Computed values

r²SCAN predicts that TaTl3Se2S2 [Fmm2, No. 42] has a volumetric mass density of 6.93 g/cc, an energy relative to competing phases of -1 meV per atom and a cohesive energy of 3.91 eV atom⁻¹.
r²SCAN gives yttrium rhodium silicide (YRh2Si2) [I4/mmm, No. 139] a volumetric mass density of 7.17 g/cc, an energy relative to competing phases of -101 meV per atom, a cohesive energy of 6.06 eV atom⁻¹ and a total density of states (TDOS) at EF of 0.44 per eV per atom.
r²SCAN+rVV10 gives scandium aluminum boride (ScAlB4) [P6/mmm, No. 191] a volumetric mass density of 3.48 g/cc, an energy relative to competing phases of 51 meV per atom, a cohesive energy of 6.02 eV atom⁻¹ and a total density of states (TDOS) at EF of 0.18 per eV per atom.
GGA-PBEsol predicts that Ta4GaC3 [P63/mmc] has a volumetric mass density of 13.77 g/cc, an energy relative to competing phases of -10 meV per atom and a total density of states (TDOS) at EF of 0.30 per eV per atom.
r²SCAN gives calcium magnesium oxide (Ca2MgO3) [P-3m1, No. 164] a volumetric mass density of 3.45 g/cc, an energy relative to competing phases of 80 meV per atom and a cohesive energy of 5.46 eV atom⁻¹.
r²SCAN+U+rVV10 predicts that Mo7MnBr16Cl8 [Cm, No. 8] has a volumetric mass density of 4.18 g/cc and an energy relative to competing phases of 54 meV per atom.
r²SCAN gives scandium zinc oxide (Sc3Zn3O) [Fd-3m, No. 227] a volumetric mass density of 5.40 g/cc, an energy relative to competing phases of -8 meV per atom, a cohesive energy of 4.00 eV atom⁻¹ and a total density of states (TDOS) at EF of 0.51 per eV per atom.
r²SCAN gives Cu6GeWS8 [P63mc] a volumetric mass density of 4.91 g/cc, an energy relative to competing phases of -17 meV per atom and a cohesive energy of 4.16 eV atom⁻¹. In the lab, it shows a density of 4.892 g/cm³ (catamarcaite, hexagonal, calculated from X-ray cell).